Simulation summary

Within r²SCAN+rVV10, RuO4 adsorbed on a full inhibitor layer of 1-octanethiol (bound by OctSH → C8H17S* + ½ H2; 5.7 per nm²), less one molecule per cell, on bare Ru(0001) slab (1.57 nm² supercell) (remark: the reference layer relaxed to a lower form) is found to have a shortest distance from the molecule's O to the surface's Ru of 1.96 angstrom, a vertical position of the precursor's Ru atom relative to the topmost non-hydrogen atom of the unperturbed layer, positive above of -8.3 angstrom and a Bader charge of the adsorbate of -1.58 e.